LiCuNb2Se6 (space group R3) | LDA (remark: doubtful: it includes the strain energy of another functional's geometry) | energy of mixing from CuNbSe3 and LiNbSe3 in the R-3 structure 7.374 meV/atom